Calculated properties

Compound; Symmetry; Theory; C44 [GPa]; ν (Hill average); Polycrystalline longitudinal sound velocity [km s⁻¹]; Shear sound speed (polycrystalline) [km s⁻¹]; θD from elastic constants [K]
Sc₃Y₂N₅; I4/mmm, #139; PET-OMAD-S (machine-learned potential); 138.9; 0.190; 8.495; 5.257; 743.7